Computed values

gallium(III) oxide (Ga$_2$O$_3$) (R$\bar{3}$c, No. 167) (constrained to the Al$_2$O$_3$ lattice) was studied in GGA-PBE, where its elastic constant C$_{33}$ equals 470.8 GPa and its elastic constant C$_{44}$ equals 117.1 GPa. ordered Ti$_{0.5}$Hf$_{0.5}$C (P6$_3$mc, No. 186) was studied in DFT-LDA, where its crystal density equals 7.777 g/cm³, its mean nearest-neighbour distance equals 2.017 angstrom, its unit cell dimension a equals 3.601 angstrom, its c lattice constant equals 9.521 angstrom and its mean distance d$_{avg}$ of the 4 nearest atoms from the Hf site equals 2.148 angstrom. Within GGA-PBEsol, Ga$_5$Hg (P$\bar{6}$m2, No. 187) is found to have a crystal density of 8.056 g/cm³, a mean nearest-neighbour distance of 2.927 angstrom, a unit cell dimension a of 2.963 angstrom, a c lattice constant of 14.89 angstrom and a mean distance d$_{avg}$ of the 12 nearest atoms from the Hg site of 3.079 angstrom. Within PW91, TiHfPb$_2$O$_6$ (Amm2, No. 38) (remark: doubtful) is found to have a conduction-band effective mass of 0.84 mₑ. Mg4SSeTe2 (Pm) (at 0.5 GPa) was studied in GGA-PBE, where its conduction-band effective mass equals 0.22 mₑ. Within GGA-PBEsol, ordered Zr$_{0.5}$Ti$_{0.5}$O$_2$ (Pmma, No. 51) is found to have a harmonic average of the effective mass of holes over crystal directions of 1.744 mₑ. SnTiBa$_2$O$_6$ (P4/mmm, No. 123) was studied in r2SCAN meta-GGA, where its theoretical E$_g$ (direct) equals 2.425 eV. Experimentally, unstrained AlPO4 (phase not stated) has an optical gap of 8.1 eV. aluminium phosphate (AlPO$_4$) (P2$_1$, No. 4) (-3% equibiaxial strain in (010)) was studied in HSE06@PBE, where its theoretical band-gap energy equals 7.3 eV. Within GGA-PBE, ZrCrCN (R3m, No. 160) (remark: not the ground state) is found to have a ħω_p,c of 4.704 eV, a ρ$_{0λ}$ averaged over transport directions of 11.63 10⁻¹⁶ Ω m², an in-plane ρ$_0$ × λ (⊥ c) of 12.38 10⁻¹⁶ Ω m² and a ρ$_{0λ}$ along c of 10.36 10⁻¹⁶ Ω m². Within GFN1-xTB (tight binding), 2H-silicon carbide (P6$_3$mc, No. 186) (+0.75% equibiaxial strain in (10$\bar{1}$0)) is found to have a strain energy E$_s$ of 1.802 meV atom⁻¹ and a mean in-plane stress σ$_∥$ (positive = tensile) of 3.377 GPa. TiZrBa$_2$O$_6$ (Amm2, No. 38) was studied in PET-OMat-S (machine-learned potential), where its average volume per atom equals 14 Å³ per atom. Within PW91, Na3SbO4 (P-43n) is found to have a conduction-band effective mass of 0.43 mₑ. Within PW91, a two-dimensional structure of ordered VSe$_{1.5}$S$_{0.5}$ is found to have a D(E) averaged from about 0.2 eV below to about 0.2 eV above E$_F$ of 0.654 states/eV per atom, a spin polarisation near the Fermi level of -16.57 % and a largest atomic spin magnetic moment of 0.564 Bohr magnetons. GaInSc$_3$N$_5$ (R3m, No. 160) was studied in GGA-PBEsol, where its theoretical band-gap energy equals 1.1 eV. Nb2W5 (C2/m) was studied in MACE-MPA-0 (machine-learned potential), where its average volume per atom equals 17 Å³ per atom. Within HSE06 hybrid DFT, a two-dimensional structure of tungsten disulphide (WS$_2$) (uniaxial strain of +0.5% parallel to the shortest primitive vector) is found to have a CBM depth below vacuum of 3.8 eV.